DFT results

Pd6Ag3Sn (space group C2/m) by r²SCAN → magnetic moment 0.00 μB per atom
Li2ThTe3 (space group C2/m) by HSEsol → magnetic moment 0.00 μB per atom